First-principles data

When Pb2CrO5 (space group C2/m) is calculated with a fit to the RPA's screening (on r²SCAN's bands), the screening wavenumber is 1.28 Å⁻¹.

We ran r²SCAN+rVV10 on the (103) surface of La3BiO2 (space group I4/mmm) and found that its specific surface energy is 0.9 J/m^2.